{"formula": "α-cristobalite SiO2(101) with 4.9 single silanols per nm²", "case": "C atom (in C3H9O3Si; bonded to 2 H, O and Si) of the adsorbed product of the step O-SiMe3* + O3 → O-SiMe2(CH2-OOOH)* (earlier: SiMe3(NMe2) binds at O-H and loses NMe2 as HNMe2), coverage 0.61 per nm²", "xc": "HSE06 ΔSCF on r2SCAN+rVV10 geometries", "remark": "not checked against measurements; the product may have lower forms", "XPS chemical shift of C 1s with respect to C bonded to 3 H and one Si in gaseous (dimethylamino)trimethylsilane [eV]": 1.71}